DFT results

| crystal | symmetry | system | method | remark | result |
|---|---|---|---|---|---|
| reduced-density amorphous InGaZnO$_4$ (ρ = 4.75 g cm⁻³) | - | O atom (bonded to 1 Ga and 2 Zn at 1.80 to 1.96 Å), quenched structure 2, no defects | HSE06 on r2SCAN geometries | such values missed their lab check; a learned potential made the glass | quadrupole coupling C_Q of ¹⁷O 4.59 MHz |
| clean (110) surface of molybdenum | - | reaction C4H11OSi* + H2 → SiMe3(OMe) + H* at a full inhibitor layer of methoxytrimethylsilane (bound by SiMe3(OMe) → SiC4H11O* + ½ H2; 2.6 per nm²), surface cell area 1.54 nm², p = 10 Pa | transition-state theory on optB88-vdW//r2SCAN+rVV10 | r2SCAN+rVV10 missed its lab check on layers' densities and losses; a barrierless path may exist; a higher saddle may lie on the way; a lower path may exist; the adsorbed molecule has a nearly broken bond; the saddle covers only part of the step | log10 of the net rate per site in s⁻¹, ignoring competing reactions (150 °C) -6.5; log10 of the net rate per site in s⁻¹, ignoring competing reactions (250 °C) -2.7; log10 of the net rate per site in s⁻¹, ignoring competing reactions (350 °C) -0.2; log10 of the net rate per site in s⁻¹, ignoring competing reactions (450 °C) 0.5 |
| CuAl2 | I4/mcm | stoichiometric crystal | RPBE + transition-state theory with r2SCAN vibrations | the same calculation in r2SCAN missed its lab check on diffusion in compounds; a lower path may exist | Arrhenius activation energy at 300 °C of the net-transport (not tracer) diffusivity of Cu (along c) 1.50 eV; log10 of the net-transport (not tracer) diffusivity of Cu in cm²/s at 100 °C (along c) -20.1; log10 of the net-transport (not tracer) diffusivity of Cu in cm²/s at 300 °C (along c) -13.1; log10 of the net-transport (not tracer) diffusivity of Cu in cm²/s at 400 °C (along c) -11.2 |
| alpha-quartz SiO$_2$ | No. 154 | Sn–O complex ($\mathrm{Sn_{Si}}$–$\mathrm{O_{i}}$), charge 0, atom: O with 1 O at 1.52 Å and 1 Sn at 1.97 Å, part of the defect | r2SCAN ΔSCF | such values missed their lab check | core-level O 1s binding-energy shift (relative to the perfect crystal) 0.43 eV; initial-state part of the O 1s shift (relative to the perfect crystal) 1.49 eV; final-state (screening) part of the O 1s shift (relative to the perfect crystal) -1.06 eV |